DFT results

tetragonal LaTiAl2O6 (P4/mmm) by PBE -> electronic DOS in a window of about ±0.2 eV centered on the Fermi energy 0.194 states/eV per atom, spin polarization near the Fermi level 99.99 %, largest single-site spin moment (m_max) 0.963 μB
rhombohedral ordered Zr0.5Ti0.5N (R-3m) by LDA -> electronic DOS in a window of about ±0.2 eV centered on the Fermi energy 0.403 states/eV per atom, average electron speed at the Fermi level 6.561 10⁵ m/s
orthorhombic YZnIn (Imma) by PBE -> electronic DOS in a window of about ±0.2 eV centered on the Fermi energy 0.828 states/eV per atom
tetragonal Ni3Cu (I4/mmm) by PBEsol -> electronic DOS in a window of about ±0.2 eV centered on the Fermi energy 1.291 states/eV per atom, average electron speed at the Fermi level 2.095 10⁵ m/s, spin polarization near the Fermi level -69.05 %, largest single-site spin moment (m_max) 0.582 μB
PtTe2 (P-3m1) by LDA -> electronic DOS in a window of about ±0.2 eV centered on the Fermi energy 0.422 states/eV per atom, G_H 36.84 GPa, VRH Young's modulus 94.54 GPa, single-crystal elastic constant C11 156.8 GPa, single-crystal elastic constant C12 58.09 GPa, single-crystal elastic constant C13 50.17 GPa
monoclinic BaCaCd4Sb4 (P2/m), +4.5% strain along the [010] axis, no transverse cell relaxation by revPBE (remark: doubtful) -> electronic DOS in a window of about ±0.2 eV centered on the Fermi energy 0.035 states/eV per atom
orthorhombic ThMnSe3 (Cmcm) by r2SCAN (remark: not the ground state) -> electronic DOS in a window of about ±0.2 eV centered on the Fermi energy 0.041 states/eV per atom, spin polarization near the Fermi level 6.52 %, largest single-site spin moment (m_max) 4.256 μB
monoclinic Hf2TaNb2C5 (C2/m), strained +1.12% in shear between [100] and [010] by PBEsol -> electronic DOS in a window of about ±0.2 eV centered on the Fermi energy 0.309 states/eV per atom, strain-induced change in total energy 1.138 meV per atom, shear stress 2.875 GPa
trigonal Pb3SiC2 (P3m1) by rev-vdW-DF2 -> electronic DOS in a window of about ±0.2 eV centered on the Fermi energy 0.311 states/eV per atom
tetragonal MnFeCo6 (P4/mmm) by WC -> electronic DOS in a window of about ±0.2 eV centered on the Fermi energy 1.519 states/eV per atom, spin polarization near the Fermi level -17.54 %, largest single-site spin moment (m_max) 2.540 μB
orthorhombic Y2Re4SiGeC2 (Amm2), at 6 GPa by optB88-vdW -> electronic DOS in a window of about ±0.2 eV centered on the Fermi energy 0.493 states/eV per atom
hexagonal YNi5 (P6/mmm), +3% equibiaxial strain in (0001), other strain components zero by PBEsol -> electronic DOS in a window of about ±0.2 eV centered on the Fermi energy 1.092 states/eV per atom, spin polarization near the Fermi level -28.52 %, largest single-site spin moment (m_max) 0.351 μB, strain-induced change in total energy 25.15 meV per atom, mean in-plane stress (negative in compression) 9.874 GPa